Simulation summary

## PrH<sub>3</sub> (space group C2/m)
r²SCAN results
formation energy per atom: -0.6 eV atom⁻¹

## BaSe<sub>2</sub>S (space group Cmm2), (010) surface plane
r2SCAN+rVV10 results
surface energy σ: 0.6 J m-2

## Mn<sub>5</sub>TcCr<sub>4</sub>H<sub>10</sub> (space group P4/m), (310) surface plane
r²SCAN results
surface energy σ: 1.3 J m-2

## MnSrGe (space group P4/nmm)
r²SCAN results
atomic volume: 25 Å3/atom

## Zn<sub>2</sub>Ge<sub>5</sub>N<sub>4</sub>H<sub>8</sub>S<sub>10</sub> (space group I-4), (110) surface plane
r²SCAN results
surface energy σ: 0.2 J m-2

## AlCo<sub>2</sub>Mn<sub>5</sub> (space group Pmn2<sub>1</sub>), (011) surface plane
r²SCAN results
surface energy σ: 1.9 J m-2

## Ru<sub>3</sub>MnAs<sub>8</sub> (space group P2/m)
r²SCAN results
K<sub>0</sub>: 137 GPa

## BiWO4 (space group C2/m)
r2SCAN+U results
theoretical VBM–CBM gap: 0.0 eV

## PoTeSe (space group Pmn21), (001) surface
r2SCAN+rVV10 results
surface energy σ: 0.2 J m-2

## CrTiGe (space group P-62m), j: 0.35, double counting: fixed, bands: r2scan, kelvin: 600
r2SCAN+DMFT at 600 K with J = 0.35 eV and a fixed double counting, paramagnetic results
paramagnetic DMFT band gap: 0.0 eV
DMFT mass renormalization: 1.40
Sommerfeld coefficient γ per formula unit from DMFT: 20.6 mJ/(mol K²)
largest persistent on-site moment along one axis in the paramagnetic DMFT solution: 0.53 μB
largest instantaneous local magnetic moment along one axis from DMFT: 1.83 μB

## Cr<sub>2</sub>Ge<sub>3</sub>O<sub>9</sub> (space group C2/c)
HSE results
theoretical VBM–CBM gap: 4.3 eV

## TlRuO4 (space group P2/c)
HSE results
atomic volume: 12 Å3/atom

## InRhRuSb<sub>4</sub> (space group P2<sub>1</sub>/c)
r²SCAN results
atomic volume: 24 Å3/atom

## Fe4Al2GeSi (space group P4/mmm)
r²SCAN results
formation energy per atom: -0.1 eV atom⁻¹

## GaTlK<sub>2</sub>O<sub>4</sub> (space group I-4), (100) surface plane
r²SCAN results
ionisation energy: 5.3 eV

## MnZnN<sub>2</sub> (space group P1)
r²SCAN results
maximum local magnetic moment: 3.04 μB
magnetisation μ<sub>0M</sub>: 0.00 T
magnitude of the spin polarization at the Fermi level: 0.00 %
energy change from FM to the most stable non-FM ordering: -17 meV per magnetic atom